First-principles data

Formula & Symmetry & Case & Method & Number of B lattice sites left unoccupied & Number of N lattice sites left unoccupied & Final count of defect atoms (interstitials + shifted atoms + antisites) & Number of replacement atoms (excluding antisites) & Final PKA distance d$_{final}$ from its starting site [Å] \\
\hline
cubic boron nitride & #216 & recoil event initiated on the boron sublattice, E$_{PKA}$ = 35.7 eV, one run, T = 0 K, 184 atoms, CN = 4 (N), initial velocity ≈3° off [100] and 53° off the PKA→bonded neighbor vector, impact parameter b = 0.2 Å to B 3.6 Å ahead & r2SCAN molecular dynamics & 1 & 0.00 & 1 & 1 & 3.4 \\